Calculated properties

Calculations on the gas-phase dissociative electron attachment e⁻ + 1-C6H12 → CH2CHCH2CH2 + C2H5⁻ (parent molecule: 1-hexene) with CCSD(T)//ωB97X-D3(BJ) (remark: not checked against measurements) yield a thermodynamic threshold (T = 0 K) of 3.97 eV.
With ωB97M-V//ωB97X-D3(BJ), we obtain for e + CH<sub>2</sub>FCH<sub>2</sub> → F + C<sub>2</sub>H<sub>4</sub>+ + 2e (dissociative ionization, gas phase) (parent molecule: 2-fluoroethyl radical) (remark: not checked against measurements) a thermodynamic threshold (T = 0 K) of 12.25 eV.
Calculations on the reaction H<sub>2</sub>O<sub>2</sub>(g) + e⁻ → HO<sub>2</sub>⁺(g) + H⁻(g) + e⁻ (parent molecule: hydrogen peroxide) with B2GP-PLYP-D3(BJ)//ωB97X-D3(BJ) (remark: not checked against measurements) yield a thermodynamic threshold (T = 0 K) of 14.26 eV.
With ωB97M-V//ωB97X-D3(BJ), we obtain for the gas-phase dissociative ionization e⁻ + AsMe2(NCO) → AsMe(NCO)⁺ + CH3 + 2 e⁻ (remark: not checked against measurements) a thermodynamic threshold (T = 0 K) of 10.62 eV.
With B2GP-PLYP-D3(BJ)//ωB97X-D3(BJ), we obtain for the gas-phase dissociative electron attachment e⁻ + ReO2(NMe2) → ReO2⁻ + NMe2 (remark: not checked against measurements) a thermodynamic threshold (T = 0 K) of 2.29 eV.
With ωB97M-V//ωB97X-D3(BJ), we obtain for the gas-phase dissociative ionization e⁻ + AlCl2Br → AlClBr⁺ + Cl + 2 e⁻ (remark: not checked against measurements) a thermodynamic threshold (T = 0 K) of 12.58 eV.
Calculations on the gas-phase ion-pair formation e⁻ + SnMe2Et → SnMeEt⁺ + CH3⁻ + e⁻ with ωB97M-V//ωB97X-D3(BJ) (remark: not checked against measurements) yield a thermodynamic threshold (T = 0 K) of 9.12 eV.
With ωB97M-V//ωB97X-D3(BJ), we obtain for the gas-phase dissociative ionization e⁻ + GaMe2(CH2Ph) → GaMe(CH2Ph)⁺ + CH3 + 2 e⁻ (remark: not checked against measurements) a thermodynamic threshold (T = 0 K) of 8.97 eV.
Calculations on the gas-phase dissociative electron attachment e⁻ + Me2S → CH3SCH2⁻ (rearranged) + H (parent molecule: dimethyl sulfide) with CCSD(T)//ωB97X-D3(BJ) (remark: not checked against measurements) yield a thermodynamic threshold (T = 0 K) of 1.68 eV.
Calculations on the dissociative attachment process e + CH<sub>3</sub>CF<sub>2</sub> → F + CH<sub>3</sub>CF⁻ in the gas phase (parent molecule: 1,1-difluoroethyl radical) with r²SCAN-D4//ωB97X-D3(BJ) (remark: not checked against measurements) yield a thermodynamic threshold (T = 0 K) of 4.48 eV.
Calculations on the gas-phase ion-pair formation e⁻ + Si(NMe2)2(OMe) → Si(NMe2)(OMe)⁺ + NMe2⁻ + e⁻ with r²SCAN-D4//ωB97X-D3(BJ) (remark: not checked against measurements) yield a thermodynamic threshold (T = 0 K) of 9.30 eV.
With r²SCAN-D4//ωB97X-D3(BJ), we obtain for the gas-phase dissociative ionization e⁻ + TiCl3(OPh) → TiCl3⁺ + OPh + 2 e⁻ (remark: not checked against measurements) a thermodynamic threshold (T = 0 K) of 12.10 eV.
With ωB97M-V//ωB97X-D3(BJ), we obtain for the gas-phase dissociative ionization e⁻ + TiCl3(acac) → TiCl2(acac)⁺ + Cl + 2 e⁻ (acac: acetylacetonato) (remark: not checked against measurements) a thermodynamic threshold (T = 0 K) of 9.92 eV.
With r²SCAN-D4//ωB97X-D3(BJ), we obtain for the gas-phase dissociative electron attachment e⁻ + CH2=CMeCOOMe → CH3OC(O)CCH2⁻ + CH3 (parent molecule: methyl methacrylate) (remark: not checked against measurements) a thermodynamic threshold (T = 0 K) of 2.39 eV.
With ωB97M-V//ωB97X-D3(BJ), we obtain for the gas-phase dissociative electron attachment e⁻ + TaF(NH2) → TaF⁻ + NH2 (remark: not checked against measurements; a ground state's spin is unsure) a thermodynamic threshold (T = 0 K) of 3.94 eV.
Calculations on the gas-phase dissociative ionization e⁻ + AsH(tBu) → As(tBu) + H⁺ + 2 e⁻ with CCSD(T)//ωB97X-D3(BJ) (remark: not checked against measurements) yield a thermodynamic threshold (T = 0 K) of 16.49 eV.
With ωB97M-V//ωB97X-D3(BJ), we obtain for the Se⁺ + NH<sub>2</sub> + 2e⁻ product channel in the electron ionization of gas-phase Se(NH<sub>2</sub>) (remark: not checked against measurements) a thermodynamic threshold (T = 0 K) of 12.46 eV.
With B2GP-PLYP-D3(BJ)//ωB97X-D3(BJ), we obtain for the gas-phase dissociative ionization e⁻ + La(iPr-fmd) → La + iPr-fmd⁺ (rearranged) + 2 e⁻ (iPr-fmd: N,N'-diisopropylformamidinato) (remark: not checked against measurements; a ground state's spin is unsure; spin-contaminated; an atom's spin-orbit lowering may be too small) a thermodynamic threshold (T = 0 K) of 10.23 eV.
Calculations on e + IrO<sub>2</sub>I → O + IrOI+ + 2e (dissociative ionization, gas phase) with PBE0-D3(BJ)//ωB97X-D3(BJ) (remark: not checked against measurements; a ground state's spin is unsure) yield a thermodynamic threshold (T = 0 K) of 14.26 eV.
Calculations on the gas-phase ion-pair formation e⁻ + RhCl(CO)2 → RhCl(CO)⁻ + CO⁺ + e⁻ with ωB97M-V//ωB97X-D3(BJ) (remark: not checked against measurements) yield a thermodynamic threshold (T = 0 K) of 13.13 eV.
Calculations on the gas-phase ion-pair formation e⁻ + SiEt(NMe2)3 → SiEt(NMe2)2⁺ + NMe2⁻ + e⁻ with B2GP-PLYP-D3(BJ)//ωB97X-D3(BJ) (remark: not checked against measurements) yield a thermodynamic threshold (T = 0 K) of 8.69 eV.
With B2GP-PLYP-D3(BJ)//ωB97X-D3(BJ), we obtain for the dissociative attachment process e + SnH(NH<sub>2</sub>)<sub>3</sub> → H + Sn(NH<sub>2</sub>)<sub>3</sub>⁻ in the gas phase (remark: not checked against measurements) a thermodynamic threshold (T = 0 K) of 0.88 eV.
With CCSD(T)//ωB97X-D3(BJ), we obtain for the gas-phase dissociative ionization e⁻ + B(OMe) → B + OCH3⁺ (rearranged) + 2 e⁻ (remark: not checked against measurements) a thermodynamic threshold (T = 0 K) of 13.35 eV.
With B2GP-PLYP-D3(BJ)//ωB97X-D3(BJ), we obtain for the gas-phase dissociative ionization e⁻ + ZnH(NEt2) → Zn(NEt2)⁺ + H + 2 e⁻ (remark: not checked against measurements) a thermodynamic threshold (T = 0 K) of 10.53 eV.
With ωB97M-V//ωB97X-D3(BJ), we obtain for the appearance of O⁺ from gaseous VO<sub>2</sub>Br under electron impact (co-products: VOBr + 2 e⁻) (remark: not checked against measurements; unsure, as CCSD(T) disagrees) a thermodynamic threshold (T = 0 K) of 18.69 eV.
Calculations on the gas-phase dissociative electron attachment e⁻ + MoOCl(OtBu) → MoCl(OtBu)⁻ + O with B2GP-PLYP-D3(BJ)//ωB97X-D3(BJ) (remark: not checked against measurements) yield a thermodynamic threshold (T = 0 K) of 5.56 eV.
Calculations on the gas-phase dissociative ionization e⁻ + Si(NMe2) → Si + NMe2⁺ + 2 e⁻ with r²SCAN-D4//ωB97X-D3(BJ) (remark: not checked against measurements; a ground state's spin is unsure; the ion is taken intact, though it has a lower isomer) yield a thermodynamic threshold (T = 0 K) of 12.41 eV.
With ωB97M-V//ωB97X-D3(BJ), we obtain for the reaction RuCl₂(CO)₃(g) + e⁻ → RuCl₂(CO)₂⁻(g) + CO⁺(g) + e⁻ (remark: not checked against measurements) a thermodynamic threshold (T = 0 K) of 12.21 eV.
With r²SCAN-D4//ωB97X-D3(BJ), we obtain for the gas-phase dissociative ionization e⁻ + AsCl2(NHtBu) → AsCl(NHtBu)⁺ + Cl + 2 e⁻ (remark: not checked against measurements) a thermodynamic threshold (T = 0 K) of 10.07 eV.
With ωB97M-V//ωB97X-D3(BJ), we obtain for the gas-phase dissociative electron attachment e⁻ + GeH(vinyl) → Ge(vinyl)⁻ + H (remark: not checked against measurements) a thermodynamic threshold (T = 0 K) of 1.96 eV.
With B2GP-PLYP-D3(BJ)//ωB97X-D3(BJ), we obtain for the loss of F⁻ from RhF<sub>4</sub> on gas-phase electron attachment to leave neutral RhF<sub>3</sub> (remark: not checked against measurements) a thermodynamic threshold (T = 0 K) of -0.63 eV.
With B2GP-PLYP-D3(BJ)//ωB97X-D3(BJ), we obtain for the gas-phase dissociative ionization e⁻ + ScCl2(OiPr) → ScCl2 + OiPr⁺ (rearranged) + 2 e⁻ (remark: not checked against measurements) a thermodynamic threshold (T = 0 K) of 11.00 eV.